DFT results

We ran r²SCAN+rVV10 on the reaction SiH2I2 → SiHI2* + H* on bare Cu(111) (0.88 nm² cell) and found that its Bader charge of the reacting Cu atom at the transition state is -0.06 e, its Bader charge of the reacting Si atom at the transition state is 1.57 e and its Bader charge of the reacting H atom at the transition state is -0.31 e.